Q: What does r2SCAN with HSE06 band edges give for Sb-site Sn in AlPd$_{2}$SbTi$_{2}$ [I$\bar{4}$2d] (growth conditions giving the lowest defect formation energy)?
A: The midgap formation energy is 0.46 eV.

Task: estimate the r2SCAN+rVV10 result for the (110) surface of iridium pentafluoride (IrF$_{5}$) [C2/c] (F termination above F and F).
Answer: tensile surface stress τ averaged over in-plane directions 0.0 N/m

Task: estimate the r2SCAN meta-GGA result for the (001) surface of KNa$_{2}$O$_{9}$P$_{3}$ [P$\bar{1}$] (O termination above 2 O).
Answer: specific surface energy 0.16 J/m²

Q: What does r2SCAN with HSE06 band edges give for O-site Cl in α-quartz-type gallium arsenate [P3$_{1}$21] (Wyck. 6c, x/a = 0.1, y/b = 0.7, z/c = 0.79)?
A: The PL FWHM (300 K, hole capture, initial charge -1) is 0.68 eV.

Task: estimate the HSE06 hybrid DFT result for Co migration by the interstitial mechanism in MgO (rock-salt, charge +1, unpaired electrons: 2) (remark: this method missed its lab check).
Answer: migration energy for three-dimensional diffusion 0.29 eV

Q: What does r2SCAN meta-GGA give for the complex formed by O-site N and the F interstitial in IGZO (InGaZnO$_{4}$) [P2/m] (ordered alloy) (remark: N_O–F_i can rearrange into a lower defect)?
A: The (−1/−2) charge transition level above the VBM is 1.65 eV.

Task: estimate the r2SCAN meta-GGA result for the (10$\bar{1}$) surface of BIN$_{2}$Sr$_{2}$ [P2$_{1}$/m] (2 I termination above Sr).
Answer: position of filled surface states above the valence band edge 0.29 eV, E$_{CBM}$ − E$_{SS}$ (lowest unoccupied surface state) 0.51 eV and tensile surface stress τ averaged over in-plane directions -0.1 N/m

Q: What does HSE06 hybrid DFT give for the H interstitial in MgO$_{3}$Sn$_{2}$ [Pnma]?
A: The (+1/−1) charge transition level above the VBM is 1.12 eV and the (+1/−1) charge transition level below the CBM is 0.51 eV.

Task: estimate the r2SCAN with HSE06 band edges result for O-site F in M-type lutetium tantalate (crystallographic site 8f, atomic coordinates (0.16, 0.29, 0.66)).
Answer: (+1/0) charge transition level above the VBM 4.39 eV and (+1/0) charge transition level below the CBM 1.33 eV

Q: What does r2SCAN meta-GGA give for the (100) surface of Sc3P2 [Pnma] (ending in Sc over ScP)?
A: The tensile surface stress τ averaged over in-plane directions is 0.0 N/m.

Q: What does r2SCAN meta-GGA give for the (100) surface of Ge$_{5}$Ir$_{4}$ [P$\bar{4}$c2] (Ge termination above Ge and Ge and, on the other side, Ge termination above Ge and 4 Ir)?
A: The mean specific surface energy is 1.93 J/m² and the average isotropic surface stress (positive = tensile) is 1.6 N/m.

Q: What does r2SCAN meta-GGA give for a random alloy of Zr$_{0.75}$Y$_{0.25}$IrSi [Pnma]?
A: The volume per atom is 16.5 Å³/atom.